First-principles data

r2SCAN+rVV10 with HSE06 band edges run on Pt(111) on HfSiO4(101) (zircon structure) finished: n-type Schottky barrier height = 4.85 eV
r2SCAN+rVV10 run on BaTiF6(10-10)/t-ZrO2(001) interface finished: separation work = 1.02 J m⁻², shortest interatomic distance across the interface = 1.84 Å, interfacial dipole shift = -0.89 eV
r2SCAN+rVV10 run on R-3 Mo3Te4(10-11) on F-43m BAs(110) (remark: this method failed a lab check: work of separation) finished: separation work = 0.65 J m⁻²
r²SCAN run on V3Al on amorphous HfO2 (remark: a learned potential made the glass) finished: Φm of the separated electrode = 3.989 eV, work per unit area to separate the interface without relaxation = 2.564 J m⁻²